Calculations on SrHf4(PO4)6 in R-3 with r2SCAN yield a computed minimum vertical band gap in the presence of SOC of 5.86 eV.

With r2SCAN, we obtain for KUTaO6 in #74 a computed minimum vertical band gap in the presence of SOC of 1.71 eV.

With r2SCAN+rVV10, we obtain for Cs2ZrTe3 in #63 a computed minimum vertical band gap in the presence of SOC of 0.92 eV.

With r2SCAN, we obtain for CaBi6O4(AsO4)4 in #2 a computed minimum vertical band gap in the presence of SOC of 3.54 eV.

Calculations on Cu3TeS3F in #160 with r2SCAN yield a computed minimum vertical band gap in the presence of SOC of 0.83 eV.

Calculations on LiIn2GaI4 in #10 with r2SCAN+rVV10 yield a computed minimum vertical band gap in the presence of SOC of 1.11 eV.

With r2SCAN+rVV10, we obtain for HgSn2I4 in #166 a computed minimum vertical band gap in the presence of SOC of 1.61 eV.

Calculations on Rb3Sr3IO8 in #166 with r2SCAN yield a computed minimum vertical band gap in the presence of SOC of 0.80 eV.

With r2SCAN, we obtain for SbP4O12 in P-1 a computed minimum vertical band gap in the presence of SOC of 2.75 eV.

Calculations on Cs6Au2I3Cl in #12 with r2SCAN+rVV10 yield a computed minimum vertical band gap in the presence of SOC of 3.50 eV.

Calculations on C18H16N2PtS2 in #9 with r2SCAN+rVV10 yield a computed minimum vertical band gap in the presence of SOC of 2.04 eV.

With r2SCAN+rVV10, we obtain for TlLaSeS in #160 a computed minimum vertical band gap in the presence of SOC of 2.52 eV.

Calculations on YZnSbO in #129 with r2SCAN yield a computed minimum vertical band gap in the presence of SOC of 0.62 eV.

Calculations on CaPaTaS6 in #163 with r2SCAN+rVV10 yield a computed minimum vertical band gap in the presence of SOC of 1.69 eV.

With r2SCAN, we obtain for Na2UTiO6 in #146 a computed minimum vertical band gap in the presence of SOC of 2.10 eV.

With r2SCAN, we obtain for Tl3(HSeO4)(SeO4) in #8 a computed minimum vertical band gap in the presence of SOC of 3.88 eV.

With r2SCAN+rVV10, we obtain for Ca4TeSe3 in #13 a computed minimum vertical band gap in the presence of SOC of 2.00 eV.

With r2SCAN+rVV10, we obtain for CsScSnCl6 in #149 a computed minimum vertical band gap in the presence of SOC of 3.27 eV.

Calculations on Tl2Ti2O5 in #12 with r2SCAN yield a computed minimum vertical band gap in the presence of SOC of 2.63 eV.

With r2SCAN+rVV10, we obtain for C7H7IN2O in #15 a computed minimum vertical band gap in the presence of SOC of 2.98 eV.

Calculations on MgPtO3 in #161 with r2SCAN yield a computed minimum vertical band gap in the presence of SOC of 1.58 eV.

Calculations on Na2Ga2Te3S in #5 with r2SCAN+rVV10 yield a computed minimum vertical band gap in the presence of SOC of 2.12 eV.

With r2SCAN+rVV10, we obtain for Na2Pb3S4 in C2/m a computed minimum vertical band gap in the presence of SOC of 1.45 eV.

With r2SCAN+rVV10, we obtain for CsKSrI4 in #107 a computed minimum vertical band gap in the presence of SOC of 3.88 eV.

Calculations on Al2Po3 in Imm2 with r2SCAN+rVV10 yield a computed minimum vertical band gap in the presence of SOC of 0.16 eV.

With r2SCAN+rVV10, we obtain for Tl2HgTeSe in #11 a computed minimum vertical band gap in the presence of SOC of 0.61 eV.

Calculations on YWN3 in #6 with r2SCAN yield a computed minimum vertical band gap in the presence of SOC of 1.28 eV.

Calculations on K2ScInI6 in #146 with r2SCAN+rVV10 yield a computed minimum vertical band gap in the presence of SOC of 1.93 eV.

With r2SCAN+rVV10, we obtain for RbNaTl2I4 in #10 a computed minimum vertical band gap in the presence of SOC of 2.72 eV.

Calculations on BiAuSeS in #160 with r2SCAN+rVV10 yield a computed minimum vertical band gap in the presence of SOC of 0.96 eV.

Calculations on Li2CaHfF8 in #82 with r2SCAN yield a computed minimum vertical band gap in the presence of SOC of 7.83 eV.

With r2SCAN, we obtain for Ta4Pt5Sn5 in I-4 a computed minimum vertical band gap in the presence of SOC of 1.51 eV.